| crystal | space group | system | method | lowest ω_opt(Γ) (< 0 if imaginary) [1/cm] |
|---|---|---|---|---|
| BaSbAsO6 | P312 | 4 GPa | SevenNet-l3i5+D3(BJ) (machine-learned potential) | 106.9 |